DFT results

formula, symmetry, case, method, mean electron mass [m_e]
hexagonal LiO, P63/mmc, -, PBE, 0.92
Ba3Ti2ZrO9, "Cmmm, orthorhombic", "(001) biaxial strain, ε = -2.4%", PBE, 0.65
CsRbGe2Cl6, Pm, -0.8% uniaxial strain along [100], revPBE+D3(BJ), 1.23
CdSnSi2O7, "C2, monoclinic", "(001) biaxial strain, ε = +0.75%", PBE, 0.35
GaAlBN3, "P3m1, trigonal", -, PBE, 0.41
zinc metastannate, "C2/m, monoclinic", -, PBE, 0.17
SrBa2F6, P-3m1, +3.38% shear strain between [0001] and [11-20], PBEsol, 0.49
Al6P5As, "C222, orthorhombic", -, PBEsol, 0.31
Ga4Se3S, -, "sheet, +0.5% biaxial strain in its plane", SCAN, 0.23
GaAl2P3, "P3m1, trigonal", fixed GaAl2As3 cell, LDA, 0.12
β-zirconium molybdate, -, "(010) biaxial strain, ε = -1.5%", PBE, 1.75
GaAl2As3, Imm2, -, optB88-vdW, 0.09